Simulation summary

r²SCAN+rVV10 predicts that Tl<sub>2</sub>ZnGeTe<sub>4</sub> (No. 121) has an electron DOS mass m<sub>de</sub> of 0.60 m_0, a conduction band effective density of states N<sub>c</sub> at 300 K of 1.2e+19 cm^-3, an E<sub>CB2</sub> − E<sub>CB1</sub> of 0.85 eV, a hole mass of 0.48 m_0, a density-of-states mass m<sub>d</sub>* for holes of 0.80 m_0 and a valence band effective density of states N<sub>v</sub> at 300 K of 1.8e+19 cm^-3.
r²SCAN+U gives orthorhombic perovskite NaFeF<sub>3</sub> an electron DOS mass m<sub>de</sub> of 0.55 m_0, a conduction band effective density of states N<sub>c</sub> at 300 K of 1e+19 cm^-3, a ΔE to next CB (same spin) of 0.49 eV, a density-of-states mass m<sub>d</sub>* for holes of 26 m_0, a valence band effective density of states N<sub>v</sub> at 300 K of 3.4e+21 cm^-3 and an energy offset ΔE to the next same-spin valence band of 0.00 eV.
r²SCAN+rVV10 predicts that Ag2HgIBr3 (Cm) has an electron DOS mass m<sub>de</sub> of 0.32 m_0, a conduction band effective density of states N<sub>c</sub> at 300 K of 4.5e+18 cm^-3, an E<sub>CB2</sub> − E<sub>CB1</sub> of 1.78 eV, a hole mass of 1.5 m_0, a density-of-states mass m<sub>d</sub>* for holes of 3.8 m_0 and a valence band effective density of states N<sub>v</sub> at 300 K of 1.9e+20 cm^-3.
r2SCAN meta-GGA predicts that NaHg2F5 (Cmcm) has an electron DOS mass m<sub>de</sub> of 0.52 m_0, a conduction band effective density of states N<sub>c</sub> at 300 K of 9.3e+18 cm^-3, an E<sub>CB2</sub> − E<sub>CB1</sub> of 1.04 eV, a hole mass of 3.3 m_0, a density-of-states mass m<sub>d</sub>* for holes of 6.2 m_0 and a valence band effective density of states N<sub>v</sub> at 300 K of 3.9e+20 cm^-3.